First-principles data

crystal & system & method & remark & O 1s binding energy shift in the initial-state approximation, relative to the O mean in the pristine film [eV] & initial-state ΔBE(O 1s) vs. the same atom without the defect [eV] \\
\hline
amorphous InGaZnO4 & O atom (bonded to 2 In, 1 Ga and 1 Zn; to 3 In and 1 Zn without the defect; 3.80 Å from the defect) at an O vacancy holding one H (charge -1; as H on metal; the missing O was bonded to 3 In and 1 Zn; nearest metals Zn at 1.5 Å, Zn at 1.7 Å, Zn at 1.8 Å, Zn at 2.4 Å and Zn at 3.2 Å) & DFT-r2SCAN & not checked against measurements; a learned potential made the glass; metals trap two of the electrons, and in HSE06 such forms are almost never as stable as charge +1; includes a lasting rearrangement of the glass; without the cell's charged background, about 0.2 eV higher per unit of positive charge; with the core hole its sign may differ & -0.38 & -0.25 \\